First-principles data

Task: estimate the HSE06 result for a neutral Al vacancy (8-fold site) in Ni2AgAl3 (P4/mmm) (24-atom cell, from the pure elements) (remark: doubtful: it includes the strain energy of another functional's geometry).
Answer: E_f 2.81 eV

Q: What does LDA give for the (11-20) surface of Sr2SbBr (R-3m) (11.9 Å film)?
A: The ionisation energy is 3.88 eV.

Q: What does SOGGA give for Sb2Se3 (P21/m) (remark: doubtful: it includes the strain energy of another functional's geometry)?
A: The ΔH_f is -0.21 eV per atom.
In experiments on Sb2Se3 (Pnma), the formation enthalpy is -0.2668 eV/atom (298.15 K, weighted average of two determinations, calorimetry).

Q: What does TASK give for Bi_Sb in AuSbSrTe₃ (P2₁/m) (1/4 substitution)?
A: The calculated largest eigenvalue gap in the neighborhood of the Fermi level is 0.965 eV and the calculated energy of the lowest unoccupied state relative to the highest occupied state is 0.965 eV.